Calculated properties

Within DFT-PBEsol, TiPd3 [Pmmn, #59] ((001) in-plane biaxial strain of +1.5%) is found to have an energy difference ΔE with respect to the unstrained lattice of 5.973 meV/atom and a mean in-plane stress σ∥ (positive = tensile) of 4.528 GPa.
YNiIn [P-62m, #189] (+3% biaxial strain parallel to (10-10), zero out-of-plane strain) was studied in DFT-PBEsol (remark: doubtful), where its energy difference ΔE with respect to the unstrained lattice equals 20.88 meV/atom.
CaMgGe [P-62m] (+0.8% uniaxial strain along [0001]) was studied in DFT-PBEsol, where its energy difference ΔE with respect to the unstrained lattice equals 0.373 meV/atom and its stress along the uniaxial loading direction (positive for tension) equals 0.743 GPa.
Within DFT-r2SCAN, Ga2PAs [Cm] (+2% biaxial strain in the (010) plane) is found to have an energy difference ΔE with respect to the unstrained lattice of 9.290 meV/atom and a mean in-plane stress σ∥ (positive = tensile) of 3.377 GPa.
Within MACE-MPA-0 (machine-learned potential), AgInSeTe [R3m, #160] ((0001) in-plane biaxial strain of -1.2%) is found to have an energy difference ΔE with respect to the unstrained lattice of 1.876 meV/atom and a mean in-plane stress σ∥ (positive = tensile) of -0.767 GPa.
ScTaS4 [P2/m] (+1.6% biaxial strain in the (100) plane) was studied in rVV10, where its energy difference ΔE with respect to the unstrained lattice equals 5.128 meV/atom and its mean in-plane stress σ∥ (positive = tensile) equals 2.334 GPa.
Within DFT-r2SCAN, ordered Ca3Sn0.5Si0.5O [P4/mmm, #123] ((110) in-plane biaxial strain of -2.4%) is found to have an energy difference ΔE with respect to the unstrained lattice of 12.68 meV/atom and a mean in-plane stress σ∥ (positive = tensile) of -3.938 GPa.
ordered W0.6Mo0.4 [Fmmm, #69] (uniaxial [001] strain of +0.75%) was studied in DFT-PBEsol (remark: doubtful), where its energy difference ΔE with respect to the unstrained lattice equals 0.995 meV/atom.
ordered CaAuAs0.5Sb0.5 [P3m1, #156] (+3% biaxial strain parallel to (0001), zero out-of-plane strain) was studied in MACE-MPA-0 (machine-learned potential), where its energy difference ΔE with respect to the unstrained lattice equals 22.29 meV/atom and its mean in-plane stress σ∥ (positive = tensile) equals 4.505 GPa.
Mg3TiRh4 [P4/mmm, #123] (uniaxial [001] strain of +1.2%) was studied in DFT-r2SCAN (remark: doubtful), where its energy difference ΔE with respect to the unstrained lattice equals 0.658 meV/atom.
HfV2Ta6C6 [Immm, #71] ((010) in-plane biaxial strain of -1.2%) was studied in DFT-PBEsol, where its energy difference ΔE with respect to the unstrained lattice equals 5.627 meV/atom and its mean in-plane stress σ∥ (positive = tensile) equals -6.171 GPa.
Within PET-OMAD-S (machine-learned potential), Mo4AuGeC2 [P-6m2, #187] (-2.4% strain along the [11-20] axis, no transverse cell relaxation) is found to have an energy difference ΔE with respect to the unstrained lattice of 7.937 meV/atom and a stress along the uniaxial loading direction (positive for tension) of -7.980 GPa.
RhAg3Cu4 [P2/m, #10] ((001) in-plane biaxial strain of +2.4%) was studied in PET-OMAD-S (machine-learned potential), where its energy difference ΔE with respect to the unstrained lattice equals 11.85 meV/atom and its mean in-plane stress σ∥ (positive = tensile) equals 5.422 GPa.
Within DFT-PBEsol, CdHg4Se3STe [C2221] (+2% biaxial strain in the (010) plane, other dimensions held) is found to have an energy difference ΔE with respect to the unstrained lattice of 7.428 meV/atom and a mean in-plane stress σ∥ (positive = tensile) of 1.961 GPa.
Within DFT-PBEsol, wolframite-type ScTaO4 (uniaxial [010] strain of -2.4%) is found to have an energy difference ΔE with respect to the unstrained lattice of 3.691 meV/atom and a stress along the uniaxial loading direction (positive for tension) of -3.979 GPa.
Ta2WMo6 [C2/m, #12] (uniaxial [001] strain of +2%) was studied in EAM (force field), where its energy difference ΔE with respect to the unstrained lattice equals 5.765 meV/atom and its stress along the uniaxial loading direction (positive for tension) equals 5.701 GPa.